DFT results

PET-MAD-S 1.6 (machine-learned potential) predicts that MgAgZn₂ [I4/mmm] has a single-crystal elastic constant C44 of 29.40 GPa, a Poisson's ratio (Voigt–Reuss–Hill average) of 0.379, a longitudinal sound speed in the polycrystalline material of 3.827 km/s, an aggregate shear-wave velocity VS of 1.688 km/s and a Debye temperature from elastic constants of 225.4 K.
PET-OMat-S (machine-learned potential) predicts that Ti₅Pt₃ [P4̄m2] has a single-crystal elastic constant C44 of 68.55 GPa, a Poisson's ratio (Voigt–Reuss–Hill average) of 0.308, a longitudinal sound speed in the polycrystalline material of 5.115 km/s, an aggregate shear-wave velocity VS of 2.692 km/s and a Debye temperature from elastic constants of 357.2 K.